According to r2SCAN with semicore states, an O atom (bonded to 1 In, 1 Ga and 2 Zn at 1.93 to 2.16 Å) in low-density non-crystalline InGaZnO₄ (mass density 4.75 g/cm³) (melt-quench model no. 5, without defects) (remark: such values missed their lab check; a learned potential made the glass) has a NQCC C_Q for ¹⁷O of -2.72 MHz.
According to LAK on r2SCAN geometries, an O atom (bonded to 2 In and 2 Zn; 2.43 Å from the defect) at interstitial H (charge -1; as H on metal; nearest metals Zn at 1.7 Å, Zn at 1.8 Å, In at 2.1 Å, In at 3.1 Å and In at 3.3 Å) in amorphous In-Ga-Zn oxide (In:Ga:Zn = 2:1:1) (remark: such values missed their lab check; a learned potential made the glass; usually not the lowest form at this charge) has a NQCC C_Q for ¹⁷O of 1.56 MHz.
According to LAK on r2SCAN geometries, an O atom (bonded to 2 In, 1 Ga and 1 Zn; 3.57 Å from the defect) at an O vacancy holding one H (charge +1; as H on metal; the missing O was bonded to 2 In and 2 Zn; nearest metals In at 1.9 Å, Zn at 1.9 Å, In at 2.4 Å, Zn at 2.4 Å and Zn at 3.7 Å) in amorphous In-Ga-Zn oxide (In:Ga:Zn = 2:1:3) (remark: such values missed their lab check; a learned potential made the glass) has a NQCC C_Q for ¹⁷O of -1.86 MHz.
According to r2SCAN, an O atom (bonded to 4 In at 2.10 to 2.28 Å) in amorphous In-Ga-Zn oxide (In:Ga:Zn = 2:1:2) (defect-free, quenched sample 2) (remark: such values missed their lab check; a learned potential made the glass) has a NQCC C_Q for ¹⁷O of -0.91 MHz and an EFG asymmetry parameter η of 0.64.